DFT results

Compound & Space group & Method & E_f [eV per atom] \\
\hline
Cu2YCa2Si2Se & R-3m, No. 166 & r2SCAN meta-GGA & -1.02 \\